DFT results

monoclinic InRb2Br3 (space group C2/c)
functional: r²SCAN+rVV10
distance to the next valence band: 0.00 eV

monoclinic AuCsH4 (space group C2/c)
functional: r2SCAN
distance to the next valence band: 0.17 eV

monoclinic C10H4Cl6N2 (space group C2/c)
functional: r²SCAN+rVV10
distance to the next valence band: 0.00 eV

monoclinic Li3N2H3 (space group Pm)
functional: r2SCAN
distance to the next valence band: 0.34 eV

Na3TlY2O6 (space group C2/m)
functional: r2SCAN
distance to the next valence band: 0.03 eV

orthorhombic SrCeO3 (strontium cerium oxide) (space group Pnma)
functional: r2SCAN
distance to the next valence band: 0.00 eV

cubic BaRb6Br8 (space group Fm-3m)
functional: r²SCAN+rVV10
distance to the next valence band: 0.00 eV

orthorhombic AlInSr2Te5 (space group Cmc21)
functional: r²SCAN+rVV10
distance to the next valence band: 0.00 eV

rhombohedral In2LiCsBr8 (space group R32)
functional: r²SCAN+rVV10
distance to the next valence band: 0.00 eV

monoclinic AuMgTlSe2 (space group P2/c)
functional: r²SCAN+rVV10
distance to the next valence band: 0.22 eV

triclinic C8H3B2Br4MnO3 (space group P-1)
functional: r²SCAN+rVV10
distance to the next valence band: 0.00 eV

BaAgAuSiTe4 (space group C2)
functional: r²SCAN+rVV10
distance to the next valence band: 1.10 eV

trigonal AlZnNaF6 (space group P-31c)
functional: r2SCAN
distance to the next valence band: 0.00 eV

trigonal BiSrCsBr6 (space group P312)
functional: r²SCAN+rVV10
distance to the next valence band: 0.31 eV

RbLiPbBr4 (space group P21/m)
functional: r²SCAN+rVV10
distance to the next valence band: 0.00 eV

monoclinic C10H18N2S2 (space group C2/c)
functional: r²SCAN+rVV10
distance to the next valence band: 0.00 eV

tetragonal Cd3SiO5 (cadmium oxyorthosilicate) (space group P4/nmm)
functional: r2SCAN
distance to the next valence band: 0.00 eV

tetragonal SrNbO2N (strontium niobium oxynitride) (space group P42/mcm)
functional: r2SCAN
distance to the next valence band: 0.00 eV

rhombohedral V2Sr3S8 (space group R-3m)
functional: r2SCAN
distance to the next valence band: 0.18 eV

monoclinic MgBiCsTe3 (space group P21/m)
functional: r²SCAN+rVV10
distance to the next valence band: 0.12 eV

trigonal ordered Cd0.2Zn0.8Se (space group P3m1)
functional: r2SCAN
distance to the next valence band: 0.00 eV

monoclinic C2H10GaN (space group C2/c)
functional: r²SCAN+rVV10
distance to the next valence band: 0.00 eV

tetragonal LaBa2NaF8 (space group I-4m2)
functional: r2SCAN
distance to the next valence band: 0.00 eV

monoclinic Ti2NpLiO8 (space group C2/m)
functional: r2SCAN
distance to the next valence band: 0.15 eV